Task: estimate the GGA-PBEsol result for NaFeO<sub>6</sub>I (P312) (remark: without LO-TO splitting).
Answer: ω<sub>max</sub>(Γ) 679 cm⁻¹

Q: What does MACE-MPA-0 (machine-learned potential) give for SrLa<sub>5</sub>Ag<sub>6</sub> (Cmmm) (remark: without LO-TO splitting)?
A: The ω<sub>max</sub>(Γ) is 106 cm⁻¹.

Task: estimate the GGA-PBEsol result for CaMgAu<sub>4</sub>In<sub>2</sub> (R-3m) (remark: without LO-TO splitting).
Answer: ω<sub>max</sub>(Γ) 248 cm⁻¹

Task: estimate the GGA-PBEsol result for MgRhZn (I4/mmm) (remark: without LO-TO splitting).
Answer: ω<sub>max</sub>(Γ) 253 cm⁻¹

Task: estimate the MACE-MPA-0 (machine-learned potential) result for Cs<sub>3</sub>PtO<sub>4</sub> (I4/mmm) (remark: without LO-TO splitting).
Answer: ω<sub>max</sub>(Γ) 700 cm⁻¹

Q: What does MACE-MPA-0 (machine-learned potential) give for MgPt<sub>5</sub>Al<sub>2</sub> (I4/mmm) (remark: without LO-TO splitting)?
A: The ω<sub>max</sub>(Γ) is 309 cm⁻¹.

Q: What does PET-OMat-S (machine-learned potential) give for Ag<sub>2</sub>Cu<sub>3</sub> (R-3m) (remark: without LO-TO splitting)?
A: The ω<sub>max</sub>(Γ) is 234 cm⁻¹.

Q: What does MACE-MPA-0 (machine-learned potential) give for CsCrSe<sub>2</sub> (R-3m) (remark: without LO-TO splitting)?
A: The ω<sub>max</sub>(Γ) is 230 cm⁻¹.